DFT results

3C-SiC, interstitial phosphorus atom, charge state +5, free-carrier scattering neglected, defect concentration 1 × 10²⁰ cm⁻³, T = 300 K, RTA / r2SCAN + T-matrix and Boltzmann transport (remark: this method missed its lab check on dopants that give free carriers; the defect's scattering is probably a little low; may not be converged in the phonon mesh) / vibrational frequency below which modes carry 50% of the phonon heat flux: 2.8 THz / phonon MFP at 50% thermal conductivity accumulation: 1200 nm